Simulation summary

crystal  symmetry  theory  result
MgZn2Se3 (magnesium zinc selenide)  Cc  the study of doping limits (r²SCAN, against HSE06's band edges)  n-type dopability limit below the conduction-band minimum (CBM) -0.11 eV; p-type dopability limit above the valence band edge -0.15 eV; higher of the two doping limits, each measured into the gap from its band edge -0.11 eV
BiAuO2 (bismuth gold oxide)  P2_1/m  the study of doping limits (r²SCAN+rVV10, against HSE06's band edges)  n-type dopability limit below the conduction-band minimum (CBM) 0.32 eV; p-type dopability limit above the valence band edge -0.22 eV